DFT results

| formula | space group | case | method | remark | result |
|---|---|---|---|---|---|
| AuTi2V | P42/mmc | neutral missing vanadium atom (Va_V), supercell size: 32 atoms | vdW-DF-cx | doubtful | density of states within about 0.4 eV of the Fermi level 1.058 states/eV per atom; spin polarisation near the Fermi level -0.05 %; net spin moment of the cell 3.104 μB; largest spin moment on one atom 1.814 μB |
| N3O2Zr8 | C2/m | - | HSE | - | calculated band gap 0.00 eV |